Calculated properties

Calculations on the Nb_Ti defect (site 4 of 4) in Magnéli phase tetratitanium heptoxide (sublattice concentration 1/16) with r2SCAN meta-GGA yield a substitution energy of 1.93 eV. Calculations on the Mo_Zr defect (site 1 of 3) in HfZr5N6 (P-6m2, hexagonal) (sublattice concentration 1/20) with HSE06 hybrid DFT yield a substitution energy of 3.32 eV. Calculations on the In_Sn defect in MgGa2SnN4 (I-42m, tetragonal) (sublattice concentration 1/4) with PET-OMat-S (machine-learned potential) yield a substitution energy of 1.22 eV. With DFT (PBEsol), we obtain for the Na_Nb defect in niobium monosulfide (P-3m1, trigonal) (sublattice concentration 1/18) a substitution energy of 0.31 eV. Calculations on the Al_B defect in SrB2PtO6 (R-3, rhombohedral) (sublattice concentration 1/8) with HSE06 hybrid DFT yield a substitution energy of -0.23 eV. Calculations on the Hg_Li defect in LiNbO3-type LiUO3 (sublattice concentration 1/8) with MACE-MPA-0 (machine-learned potential) yield a substitution energy of 4.16 eV. Calculations on the Zr_Ta defect in Ta3Cu (Pm-3n, cubic) (sublattice concentration 1/24) with DFT (PBEsol) yield a substitution energy of -0.05 eV. With DFT (PBEsol), we obtain for Er substituting for Ca in CaF2 (Pnma) (1 in 8) a substitution energy of 0.89 eV. With PET-MAD-S 1.6 (machine-learned potential), we obtain for the P_Sb defect (6-fold site) in YPd6Sb4 (P-6m2, hexagonal) (sublattice concentration 1/12) a substitution energy of -0.19 eV. With optB86b-vdW, we obtain for the Mn_Ir defect (site 1 of 2) in Ti6Ir7Al16 (Fm-3m, cubic) (sublattice concentration 1/7) (remark: doubtful: it includes the strain energy of another functional's geometry) a substitution energy of 2.45 eV. Calculations on the Al_Ge defect (next to 4 Sn) in SnGe2 (I-4m2, tetragonal) (sublattice concentration 1/20) with HSE06 hybrid DFT yield a substitution energy of 0.59 eV. With PET-OMat-S (machine-learned potential), we obtain for the Cr_Ta defect in ditantalum nitride (P-31m, trigonal) (sublattice concentration 1/18) a substitution energy of 1.38 eV. With HSE06+D3(BJ), we obtain for the S_Cl defect (3-fold site) in NaAgCl6 (P-1, triclinic) (sublattice concentration 1/24) a substitution energy of 2.05 eV. Calculations on Sb substituting for Se (site 2 of 2) in Se2S (P21) (1 in 24) with DFT-LDA (remark: doubtful: it includes the strain energy of another functional's geometry) yield a substitution energy of 0.51 eV. With r2SCAN+SOC, we obtain for the N_S defect in luzonite Cu3AsS4 (sublattice concentration 1/16) (remark: doubtful: it includes the strain energy of another functional's geometry) a substitution energy of 1.93 eV. Calculations on Zr substituting for Nb in K2TaNbO6 (Cm) (1 in 4) with r2SCAN+D3(BJ) (remark: doubtful: it includes the strain energy of another functional's geometry) yield a substitution energy of 0.47 eV.